Compound	Case	Method	Result
monoclinic gallium(III) oxide	Hf–Mg defect pair (Hf_Ga–Mg_Ga), charge +1, spin 1/2, on the Ga site with 6 O at a mean 2.00 Å and the Ga site with 6 O at a mean 2.00 Å, about C1 symmetry, nucleus: Ga with 4 O at 1.81 to 1.92 Å, 1.92 Å from the atom with the most spin	DD-PBE0 on HSE06 geometries	⁶⁹Ga quadrupolar coupling constant C_Q 34.6 MHz; net spin within the atom's Voronoi cell -0.005 electrons
gallium(III) nitride	Ca–Mg defect pair (Ca_Ga–Mg_Ga), charge -1, spin 1/2, about Cs symmetry, nucleus: Ga with 4 N at 1.93 to 1.95 Å, 4.65 Å from the atom with the most spin, mean of 2 alike	hybrid DFT (HSE06)	⁶⁹Ga quadrupolar coupling constant C_Q -3.66 MHz; asymmetry parameter of the electric-field-gradient (EFG) tensor 0.54; net spin within the atom's Voronoi cell 0.003 electrons; spin-up minus spin-down p occupation in the atom's PAW sphere 0.003 electrons; d-orbital spin population in the atom's PAW sphere 0.001 electrons